First-principles data

Q: What does scalar-relativistic r2SCAN give for an isolated system of one neutral aluminum atom and one neutral osmium atom (pair potential normalized to the Coulomb repulsion of the bare nuclei, lowest electronic state obtained) (remark: not checked against measurements; lacks spin-orbit coupling, which matters here)?
A: The screening function (0.9 Å apart) is 0.0112, the screening function (1 Å apart) is 0.00781, the screening function (1.1 Å apart) is 0.00540, the screening function (1.2 Å apart) is 0.00374, the screening function (1.3 Å apart) is 0.00260 and the screening function (1.4 Å apart) is 0.00174.

Q: What does optB88-vdW//r2SCAN+rVV10 give for the reaction [C2H5O]* + Ru(EtCp)2 → EtCp* + [C2H5O]Ru(EtCp) (Ru(EtCp)2 = bis(ethylcyclopentadienyl)ruthenium) at a full inhibitor layer of ethanol (bound by EtOH + OH* → C2H5O* + H2O; 4.7 per nm²), less one molecule per cell, on amorphous Ta2O5 with 4.7 OH per nm² (1.27 nm² cell) (remark: not checked against measurements; one patch of a glass that a learned potential made; the slab has a lower form)?
A: The reaction energy (from the separated reactants to the separated products) is 2.43 eV.

Task: estimate the HSE06 ΔSCF on r2SCAN+rVV10 geometries result for a surface O atom (bonded to Hf, and to Hf of the adsorbate; 0.4 Å above the adsorbate-free surface's top heavy atom) beside the adsorbed product of the step HfCl3* → HfCl2* + Cl* (earlier: HfCl4 dissociates at its bond to Cl) on bare monoclinic HfO2(-111) (coverage 0.76 per nm²) (remark: its lab check passed, but had no case like this; the product may have lower forms).
Answer: core-level O 1s binding energy (from the vacuum level of the adsorbate-free surface, calibrated to one measured line) 534.93 eV and core-level O 1s binding-energy shift (relative to the substrate's own line) -0.55 eV

Q: What does DFT-r2SCAN give for H_i in a-In-Ga-O (In:Ga = 2:1) (OH species in charge state +1, O–Ga bond length 1.84 Å, O–In bond length 2.21 Å, nonbonded H···O 1.78 Å to the next O) (remark: a learned potential made the glass; this method's wavenumbers just missed their lab check)?
A: The harmonic O-H stretch wavenumber is 3500 cm-1, the O-H bond length is 0.976 Å and the Bader charge of H is 0.64 e.

Q: What does PBEsol ΔSCF on r2SCAN+rVV10 geometries give for a Cl atom (bonded to Hf; one of 4 alike) of intact adsorbed HfCl4 on amorphous Al2O3 surface with F at an areal density of 7.2 atoms/nm² (adsorbate coverage of 0.90 per nm²) (remark: its lab check passed, but had no case like this; one small patch, and a learned potential made the glass; the surface is metastable, as it has a lower form; at best metastable, as a reacted form is lower)?
A: The core-level Cl 2p3/2 binding energy (from the vacuum level of the adsorbate-free surface, calibrated to one measured line) is 204.59 eV.

Q: What does r2SCAN+rVV10//rev-vdW-DF2 give for the reaction CCHCHCCHC* → CCHCHC* + CHC* on Si-terminated C49-TiSi2(021) (axes a < c < b) (remark: not checked against measurements)?
A: The reaction energy (each species adsorbed separately) is 0.36 eV.

Q: What does rev-vdW-DF2 give for adsorbed CH4 on Si-terminated Mo3Si(110) (remark: this method missed its lab check)?
A: The adsorption energy (negative if bound) is -0.14 eV.

Q: What does binary-encounter-Bethe (BEB) theory on Hartree-Fock orbitals with an ωB97M-V threshold give for gaseous AsHPh (name: hydrido(phenyl)arsenic) (remark: not checked against measurements)?
A: The total electron-impact ionization cross section at 50 eV is 15.8 Å², the total electron-impact ionization cross section at 70 eV is 16.5 Å², the total electron-impact ionization cross section at 100 eV is 15.8 Å², the total electron-impact ionization cross section at 200 eV is 12.3 Å², the total electron-impact ionization cross section at 500 eV is 7.08 Å² and the total electron-impact ionization cross section at 1000 eV is 4.26 Å².

Task: estimate the r2SCAN on r2SCAN+rVV10 geometries result for an F atom (in F2N; bonded to N; one of 2 alike) of reacted NF3 (split into F2N (on Ge) and F (on Ge)) on bare Ge(100), with buckled dimers (p(2×2)) (coverage 0.78 per nm²) (remark: other products may be lower).
Answer: Bader charge of F (ground state) -0.39 e

Q: What does transition-state theory on r2SCAN+rVV10 give for the reaction BuNH2 → C4H10N* + H* (by N-H scission, with the H going to the surface's N; BuNH2 = butylamine) on bare TiN(100) slab (10 Pa gas pressure, 1.16 nm² cell) (remark: this method missed its lab check on sticking probabilities; the product can fall back, so it assumes a further step that takes 1 s)?
A: The log10 of the net rate per site in s⁻¹, ignoring competing reactions (150 °C) is -10.5, the log10 of the net rate per site in s⁻¹, ignoring competing reactions (250 °C) is -10.1, the log10 of the net rate per site in s⁻¹, ignoring competing reactions (350 °C) is -10.6 and the log10 of the net rate per site in s⁻¹, ignoring competing reactions (450 °C) is -11.0.

Q: What does DFT-r2SCAN give for CoSi2 in Fm-3m (fluorite phase, constant 2 GPa hydrostatic tensile prestress, uniaxial tension along [111] with all other stresses relaxed, stress and strain measured from the prestressed state) (remark: the structure may change to another form before the highest stress)?
A: The true tensile stress (at 22.5% tensile strain) is 31.2 GPa.

Q: What does r2SCAN+rVV10 give for pseudomorphic Au/Ag(100) (3 ML)?
A: The work function is 5.20 eV, the shortest distance from the first layer to substrate Ag is 2.89 Å, the Bader charge per atom of the first layer is -0.11 e, the magnitude of the top layer's Hirshfeld spin moment per atom is 0.00 μB and the top layer's d-band centre relative to the Fermi level is -3.52 eV.

Q: What does DFT-r2SCAN give for an O atom (bonded to 3 Ga; 3.65 Å from the defect) at interstitial H (charge +1; as a hydroxyl; nearest metals Zn at 2.6 Å, In at 2.6 Å, In at 2.7 Å, Ga at 3.3 Å and Ga at 3.6 Å) in low-density a-InGaZnO4 model with ρ = 4.75 g·cm⁻³ (remark: not checked against measurements; a learned potential made the glass; includes a lasting rearrangement of the glass; without the cell's charged background, about 0.2 eV higher per unit of positive charge; with the core hole its sign may differ)?
A: The initial-state O 1s binding-energy shift (relative to its element's mean in the defect-free film) is 0.79 eV and the initial-state O 1s binding-energy shift (relative to the same atom without the defect) is -0.07 eV.

Task: estimate the B3LYP-D4/C-PCM result for the intermediate in the aqueous cleavage of the Ge-Te bond of GeH2(OH)-TeGeH3 (a cluster model of GeTe) by acid hydrolysis with H3O⁺ (3 further explicit waters, etchant at 1 mol/L, direct path with no adduct; at this point: with the bond whole).
Answer: Ge-Te distance (bond to the leaving group) 2.669 Å

Q: What does HSE06 on r2SCAN geometries give for a Ga atom (bonded to 4 O at 1.84 to 1.86 Å) in amorphous multicomponent oxide with In, Ga and Zn cations in a mole ratio of 1:2:1 (quenched sample no. 3, free of defects) (remark: such values missed their lab check; a learned potential made the glass)?
A: The quadrupole coupling C_Q of ⁷¹Ga is 10.9 MHz.

Task: estimate the rev-vdW-DF2 result for decomposition of adsorbed CC(O)O to adsorbed CO2 and adsorbed atomic carbon on the Mo(321) surface (remark: this method missed its lab check; the saddle has no imaginary mode on a rigid slab; the barrier may be too low, as DFT didn't follow the whole path).
Answer: activation barrier from the adsorbed reactant 0.93 eV

Q: What does ωB97M-V//ωB97X-D3(BJ) give for the dissociative (e,2e) reaction of gas-phase H2CN leading to neutral CH2 and the N⁺ ion (parent molecule: methaniminyl radical) (remark: not checked against measurements)?
A: The thermochemical threshold energy at 0 K is 21.03 eV.

Task: estimate the B2GP-PLYP-D3(BJ)//ωB97X-D3(BJ) result for the gas-phase dissociative ionization e⁻ + GaMe2(OMe) → GaMe(OMe) + CH3⁺ + 2 e⁻ (remark: not checked against measurements).
Answer: thermochemical threshold energy at 0 K 12.90 eV

Task: estimate the r2SCAN molecular dynamics result for one impact of a neutral 15 eV He atom on pristine W(100) (normal incidence, impact parameters 1.29 and 1.64 Å to two top-layer W atoms, slab at 0 K, depth measured from the topmost host atom, positive inward) (remark: one trajectory, not a mean).
Answer: kinetic energy of the projectile (at 17.3 fs) 4.53 eV, kinetic energy of the projectile (at 23.1 fs) 3.16 eV, kinetic energy of the projectile (at 32.9 fs) 1.30 eV, kinetic energy of the projectile (at 42 fs) 8.11 eV, kinetic energy of the projectile (at 51 fs) 11.16 eV and kinetic energy of the projectile (at 59.3 fs) 11.52 eV

Task: estimate the PBE0-D3(BJ) result for the gas-phase reaction SiMe2(NMe2)2 + NH3 → SiMe2(NH2)(NMe2) + HNMe2 (remark: not checked against measurements; the barrier from the reactants' complex may be much higher).
Answer: activation enthalpy at 298 K (one step, from separated reactants) 126.1 kJ/mol and activation entropy at 298 K and 1 bar (one step, from separated reactants) -166 J/(mol K)

Q: What does r2SCAN on HSE06 geometries give for the (V_C–Al_Si) defect complex in 4H-SiC (4H polytype, charge -2, spin 1/2, on the hexagonal site of Si and the quasi-cubic site of C, about Cs symmetry, nucleus: C with 4 Si at 1.85 to 1.91 Å, 3.73 Å from the atom with the most spin, mean of 2 alike) (remark: in a test radical the isotropic part was over 25% off the all-electron value)?
A: The isotropic ¹³C hyperfine coupling a is 3.72 MHz and the axial ¹³C hyperfine coupling b (A∥ = a + 2b) is 1.07 MHz.

Task: estimate the DLPNO-CCSD(T)/CBS//B3LYP-D4 plus ωB97M-V/SMD solvation result for the transformation of HCl plus Si(OH)4 into H2O plus SiCl(OH)3 under aqueous conditions (1 M in pure H2O, no dissociation, no explicit solvent waters) (remark: checked against only a few measurements).
Answer: Gibbs energy of reaction at 25 °C 10.3 kJ/mol

Q: What does r2SCAN+rVV10 on r2SCAN geometries give for Ru interstitial in a-HfO2 (for q = 0, averaged over cells with only the lowest-energy site of each counted) (remark: not checked against measurements; a learned potential made the glass)?
A: The solution energy (against bulk Ru) is 2.87 eV and the solution energy (against a free Ru atom) is -3.80 eV.

Task: estimate the rev-vdW-DF2 result for the reaction CH2* → CH* + H* on Si-terminated ZrSi2(021) (axes c < a < b).
Answer: C-H distance in the transition state (breaking bond) 1.63 Å, magnitude of the transition state's imaginary frequency (rigid slab) 1109 cm-1, net Bader charge on the adsorbate in the transition state -1.51 e and zero-point correction to the forward barrier -0.14 eV